First-principles data

C4H6N2Te2Ge (space group Pmmn), at 1 GPa by DD-r2SCANH+SOC → calculated minimum direct energy gap 4.359 eV
Al3Cu6Eu2Ba (space group C2/m), +1.2% equibiaxial strain in (010) by r²SCAN → net magnetization 1.22 μB per atom
FePtPdTe6 (space group P312) by PBEsol → mass density 8.894 g/cm³, nearest-neighbor distance averaged over all atoms 2.570 Å, lattice parameter a 6.814 Å, unit-cell parameter c 5.214 Å, Fe-site bond length averaged over the 6 nearest neighbours 2.535 Å
BaAgNiAl5 (space group C2/m), -1.5% uniaxial strain along [010] by optPBE-vdW → average DOS within approximately ±0.4 eV of the Fermi level 0.329 states/eV per atom
MoS2 (space group P-6m2) by B3PW91 → onset of the high-absorption region (α ≥ 10/μm) 2.664 eV, R(589 nm) 32.73 %, optical constant n at 589 nm 3.675, optical constant n at 193 nm 2.706, k (193 nm) 2.318 [lab value: MoS2 (molybdenite, P63/mmc): refractive index 4.7 (at 589.3 nm)]
Mo2Al2WC5 (space group R3m) by PBEsol → volume per atom 10.0 Å3/atom
SnGe2SeTe2 (space group Cm), uniaxially strained by +1.5% along [010] by HSE06@PBE → calculated band-gap energy 0.56 eV
AlCoFe (space group I4mm) by SevenNet-0 (machine-learned potential) (remark: doubtful: it relaxed to a cell whose proportions differ from the given one's by over 8%; without LO-TO splitting) → highest optical phonon frequency at Γ 337 cm-1